With DFT (PBE), we obtain for rhombohedral Ga2O3 (gallium oxide) in No. 167 (in the unit cell of Sc2O3) an average nearest-neighbor distance of 2.071 Å and a mean bond length between the Ga site and its 6 nearest neighbours of 2.149 Å.
With DFT (PBEsol), we obtain for monoclinic Ta2Ru2IrCo3 intermetallic in No. 12 ((001)-plane biaxial strain: +1.5%, cell clamped out of plane) an average nearest-neighbor distance of 2.663 Å, a shortest Ru–neighbor distance in the first coordination shell of 2.663 Å and a longest Ru–neighbour distance in the first coordination sphere of 2.703 Å.
With DFT (PBE), we obtain for MoGeSi in Cmcm (+2% biaxial strain in the (010) plane, other dimensions held) an average nearest-neighbor distance of 2.651 Å, a shortest Mo–neighbor distance in the first coordination shell of 2.686 Å and a longest Mo–neighbour distance in the first coordination sphere of 2.754 Å.
With DFT (PBE), we obtain for orthorhombic BaNiOSe in No. 63 ([100] axis strained by +1%, remaining dimensions unchanged) an average nearest-neighbor distance of 2.290 Å, a shortest Se–neighbor distance in the first coordination shell of 2.363 Å and a longest Se–neighbour distance in the first coordination sphere of 2.363 Å.
With DFT (PBE), we obtain for Cs2RbBiF6 in Fm-3m (on the lattice of Cs2RbYF6) an average nearest-neighbor distance of 2.542 Å and a mean bond length between the Bi site and its 6 nearest neighbours of 2.264 Å.
With DFT (PBE), we obtain for cadmium chromium selenide spinel ([111] axis strained by +2%, remaining dimensions unchanged) an average nearest-neighbor distance of 2.584 Å, a shortest Se–neighbor distance in the first coordination shell of 2.566 Å and a longest Se–neighbour distance in the first coordination sphere of 2.680 Å.
With DFT (r2SCAN), we obtain for trigonal titanium vanadium aluminum carbide (Ti3V3Al2C4) in No. 156 (in the unit cell of Ti3Nb3Al2C4) an average nearest-neighbor distance of 2.235 Å and an average distance from the V site to its first coordination shell of 2.113 Å.
Calculations on kutnahorite (CaMnC2O6) (in the unit cell of CaMgC2O6) with DFT (r2SCAN) yield an average nearest-neighbor distance of 1.475 Å and a mean bond length between the Mn site and its 6 nearest neighbours of 2.132 Å.
With DFT (r2SCAN), we obtain for WMo3N4 in C2/m (+2.4% biaxial strain in the (100) plane, other dimensions held) an average nearest-neighbor distance of 2.183 Å, a shortest Mo–neighbor distance in the first coordination shell of 2.163 Å and a longest Mo–neighbour distance in the first coordination sphere of 2.273 Å.
Calculations on monoclinic SnGe3Si2N8 in No. 6 (shear strain of +2.25% between the [001] and [010] directions) with DFT (PBEsol) yield an average nearest-neighbor distance of 1.801 Å, a shortest Sn–neighbor distance in the first coordination shell of 1.953 Å and a longest Sn–neighbour distance in the first coordination sphere of 2.036 Å.
With DFT (PBE), we obtain for tetragonal Sr2AlTaO6 (strontium aluminum tantalate) in No. 123 (shear strain of +1.2% between the [001] and [100] directions) an average nearest-neighbor distance of 2.101 Å, a shortest Sr–neighbor distance in the first coordination shell of 2.603 Å and a longest Sr–neighbour distance in the first coordination sphere of 3.015 Å.
With DFT (PBEsol), we obtain for monoclinic magnesium cadmium zinc oxide (MgCdZn4O6) in No. 8 (shear strain of +3.6% between the [001] and [010] directions) an average nearest-neighbor distance of 1.981 Å, a shortest Zn–neighbor distance in the first coordination shell of 1.937 Å and a longest Zn–neighbour distance in the first coordination sphere of 1.997 Å.
With r²SCAN+D3(BJ), we obtain for TiSn2S4Se2 in P3m1 (+4.5% shear strain between [1-100] and [0001]) an average nearest-neighbor distance of 2.544 Å, a shortest Ti–neighbor distance in the first coordination shell of 2.446 Å and a longest Ti–neighbour distance in the first coordination sphere of 2.599 Å.
With DFT (PBE), we obtain for InGaPSb in Pmm2 (-2.4% biaxial strain in the (001) plane, other dimensions held) an average nearest-neighbor distance of 2.514 Å, a shortest In–neighbor distance in the first coordination shell of 2.566 Å and a longest In–neighbour distance in the first coordination sphere of 2.765 Å.
With DFT (PBEsol), we obtain for RuTi2 in Fm-3m (on the lattice of CoTi2) an average nearest-neighbor distance of 2.474 Å and a mean bond length between the Ru site and its 8 nearest neighbours of 2.474 Å.
With DFT (r2SCAN), we obtain for MgB2H8 in P42nm (+1% biaxial strain in the (100) plane, other dimensions held) an average nearest-neighbor distance of 1.290 Å, a shortest B–neighbor distance in the first coordination shell of 1.206 Å and a longest B–neighbour distance in the first coordination sphere of 1.222 Å.